| Crystal | Space group | System | Method | Lowest zone-center optical phonon frequency (negative if imaginary) [cm⁻¹] |
|---|---|---|---|---|
| AlRuLa2O6 | P4/mmm, No. 123 | - | PET-OMat-S (machine-learned potential) | -177.7 |
| PtInAl | F-43m | +3.6% biaxial strain in the (001) plane | PET-OMat-S (machine-learned potential) | 137.0 |
| Nb2VRe | P2/m | +2% uniaxial strain along [010] | PET-OMat-S (machine-learned potential) | 139.8 |
| GaSe | - | 2D form | r2SCAN+D3(BJ) | 57.18 |